{"formula": "the reaction Rh(CH2CHCHCH2)(Cp)* → Rh(cyclo[CCHCHCHCH])(CH2CHCHCH2)* + H* on Rh(111)", "xc": "optB88-vdW//rev-vdW-DF2", "remark": "the same calculation in rev-vdW-DF2 missed its lab check; an adsorbate's ring lies on the surface, and has nearly left its metal", "barrier height from the adsorbed reactant to the transition state [eV]": 0.58}
{"formula": "amorphous In-Ga-Zn-O (In:Ga:Zn = 2:3:1)", "case": "O atom (bonded to 4 In at 2.11 to 2.33 Å), defect-free, melt-quenched sample 7", "xc": "HSE06 on r2SCAN geometries", "remark": "such values missed their lab check; a learned potential made the glass", "¹⁷O QCC (C_Q) [MHz]": -1.72}
{"formula": "cubic Y₂O₃", "case": "Ge_Y-Ge_Y complex, charge +1, spin 1/2, on the Y site with 6 O at a mean 2.28 Å and the Y site with 6 O at a mean 2.28 Å, about C1 symmetry, nucleus: Ge with 3 O at 1.82 to 1.89 Å, part of the defect and with the most spin", "xc": "DD-PBE0 on HSE06 geometries", "remark": "this charge is never the stable one; the isotropic part lacks core polarization", "⁷³Ge isotropic HF parameter a [MHz]": -803, "⁷³Ge dipolar hyperfine constant T (A∥ = a_iso + 2T) [MHz]": -17.1}
{"formula": "clean W(110)", "case": "C atom (bonded to H, 2 C and Mo, and to W of the surface; C-C 1.45 to 1.53 Å, C-Mo 2.32 Å, C-surface W 2.33 Å) of intact adsorbed Mo(C6H6)2, 0.88 nm⁻² coverage", "xc": "r2SCAN ΔSCF on r2SCAN+rVV10 geometries", "remark": "its lab check passed, but had no case like this; partly dissociated, with a bond stretched by over 18%", "C 1s BE (vs. EF, one-point calibration to experiment) [eV]": 284.25}
{"formula": "a-In-Zn-O (cation ratio In:Zn = 2:1)", "case": "O atom (bonded to 3 In and 1 Zn at 2.03 to 2.20 Å), defect-free, melt-quenched sample 8", "xc": "DFT (r2SCAN)", "remark": "such values missed their lab check; a learned potential made the glass", "¹⁷O QCC (C_Q) [MHz]": -2.61, "quadrupole asymmetry parameter η": 0.56}
{"formula": "alpha-quartz SiO2", "sg": "P3221", "case": "C on Si's site next to interstitial H, net spin 0 μB at charge +1 and 1 μB at charge 0, in a metastable form at charge 0", "xc": "HISS", "remark": "one charge is never the lowest (negative U); such values missed their lab check", "vertical emission energy for radiative electron capture at charge state +1 [eV]": 1.05, "vertical photoionization energy for electron emission from charge state 0 [eV]": 6.07, "vertical luminescence energy for valence-band hole capture, initial defect charge 0 [eV]": 2.90, "Franck-Condon photoionization energy for hole release from charge +1 [eV]": 7.92}
{"formula": "4H-SiC", "case": "Ti_Si-Cᵢ complex, 4H polytype, charge -1, spin 1/2, on the quasi-cubic site of Si, about Cs symmetry, nucleus: Si with 4 C at 1.84 to 1.91 Å, 4.39 Å from the atom with the most spin, mean of 2 alike", "xc": "PBEsol on HSE06 geometries", "remark": "the isotropic part lacks core polarization", "²⁹Si Fermi contact term [MHz]": -17.6, "anisotropic part b of the silicon-29 hyperfine interaction (where A∥ = a + 2b) [MHz]": -1.10}
{"formula": "octafluorocyclobutane adsorbed on Ge(100)-(2×1), with one H on each dimer atom", "case": "molecularly adsorbed at 0.78 per nm²", "xc": "rev-vdW-DF2//r2SCAN+rVV10", "remark": "not checked against measurements", "ΔE_ads (negative means binding) [eV]": -0.23}